Computed values

Formula, Case, Functional, Remark, Result
an isolated pair of neutral Na and Fe atoms, "lowest electronic state found, head-on collision, by centre-of-mass energy", scalar-relativistic MP2, not checked against measurements, distance of closest approach (at 1 eV) 1.891 Å; distance of closest approach (at 3 eV) 1.668 Å; distance of closest approach (at 10 eV) 1.381 Å; distance of closest approach (at 30 eV) 1.121 Å; distance of closest approach (at 100 eV) 0.854 Å; distance of closest approach (at 300 eV) 0.614 Å
pair of neutral Si and Hg atoms in vacuum, "lowest state found, impact parameter b = 0, vs. Ecm", scalar-relativistic r2SCAN, not checked against measurements, distance of closest approach (at 1000 eV) 0.582 Å; distance of closest approach (at 3000 eV) 0.4066 Å
an isolated pair of neutral Se and In atoms, "lowest electronic state found, head-on collision, by centre-of-mass energy", scalar-relativistic MP2, not checked against measurements, distance of closest approach (at 1 eV) 1.863 Å; distance of closest approach (at 3 eV) 1.785 Å; distance of closest approach (at 10 eV) 1.621 Å; distance of closest approach (at 30 eV) 1.404 Å; distance of closest approach (at 100 eV) 1.135 Å; distance of closest approach (at 300 eV) 0.904 Å
pair of neutral Al and Te atoms in vacuum, "lowest state found, impact parameter b = 0, vs. Ecm", scalar-relativistic Hartree-Fock, not checked against measurements, distance of closest approach (at 1 eV) 1.915 Å; distance of closest approach (at 3 eV) 1.816 Å; distance of closest approach (at 10 eV) 1.618 Å; distance of closest approach (at 30 eV) 1.356 Å; distance of closest approach (at 100 eV) 1.038 Å; distance of closest approach (at 300 eV) 0.793 Å
pair of neutral B and Al atoms in vacuum, "lowest state found, impact parameter b = 0, vs. Ecm", scalar-relativistic r2SCAN, not checked against measurements, distance of closest approach (at 1000 eV) 0.2587 Å; distance of closest approach (at 3000 eV) 0.1388 Å
pair of neutral Li and Re atoms in vacuum, "lowest state found, impact parameter b = 0, vs. Ecm", scalar-relativistic MP2, not checked against measurements, distance of closest approach (at 300 eV) 0.533 Å; distance of closest approach (at 1000 eV) 0.3499 Å; distance of closest approach (at 3000 eV) 0.2197 Å
pair of neutral He and B atoms in vacuum, "lowest state found, impact parameter b = 0, vs. Ecm", scalar-relativistic CCSD(T), not checked against measurements, distance of closest approach (at 1 eV) 1.549 Å; distance of closest approach (at 3 eV) 1.091 Å; distance of closest approach (at 10 eV) 0.769 Å; distance of closest approach (at 30 eV) 0.562 Å; distance of closest approach (at 100 eV) 0.365 Å; distance of closest approach (at 300 eV) 0.2073 Å
pair of neutral F and Fe atoms in vacuum, "lowest state found, impact parameter b = 0, vs. Ecm", scalar-relativistic r2SCAN, not checked against measurements, distance of closest approach (at 1000 eV) 0.3916 Å; distance of closest approach (at 3000 eV) 0.2454 Å
an isolated pair of neutral Tc and I atoms, "lowest electronic state found, head-on collision, by centre-of-mass energy", scalar-relativistic ωB97M-V, not checked against measurements, distance of closest approach (at 1000 eV) 0.712 Å; distance of closest approach (at 3000 eV) 0.512 Å
pair of neutral W and Bi atoms in vacuum, "lowest state found, impact parameter b = 0, vs. Ecm", scalar-relativistic MP2, "not checked against measurements; lacks spin-orbit coupling, which matters here", distance of closest approach (at 1 eV) 2.077 Å; distance of closest approach (at 3 eV) 1.987 Å; distance of closest approach (at 10 eV) 1.813 Å; distance of closest approach (at 100 eV) 1.301 Å
pair of neutral K and Rb atoms in vacuum, "lowest state found, impact parameter b = 0, vs. Ecm", scalar-relativistic MP2, not checked against measurements, distance of closest approach (at 1 eV) 2.549 Å; distance of closest approach (at 3 eV) 2.197 Å; distance of closest approach (at 10 eV) 1.818 Å; distance of closest approach (at 30 eV) 1.471 Å; distance of closest approach (at 100 eV) 1.101 Å; distance of closest approach (at 300 eV) 0.812 Å
pair of neutral Mn and I atoms in vacuum, "lowest state found, impact parameter b = 0, vs. Ecm", scalar-relativistic Hartree-Fock, not checked against measurements, distance of closest approach (at 1000 eV) 0.621 Å; distance of closest approach (at 3000 eV) 0.443 Å